Mg<sub>9</sub>InGa<sub>2</sub> (P4/mmm, No. 123) by r²SCAN -> Bader volume averaged over Mg sites 10.3 Å³, Bader volume averaged over In sites 52.8 Å³, Bader volume averaged over Ga sites 51.6 Å³
Cs<sub>2</sub>S<sub>2</sub> (P4<sub>1</sub>2<sub>1</sub>2, No. 92) by r²SCAN+rVV10 -> Cs-site V<sub>zz</sub> -5.90 ×10²¹ V/m², (V<sub>xx</sub> − V<sub>yy</sub>)/V<sub>zz</sub> at the Cs site 0.94, absolute value of eQV_zz/h at the cesium nucleus 0.489 MHz, highest pure quadrupole resonance frequency of cesium 0.095 MHz, S-site V<sub>zz</sub> 27.3 ×10²¹ V/m², (V<sub>xx</sub> − V<sub>yy</sub>)/V<sub>zz</sub> at the S site 0.05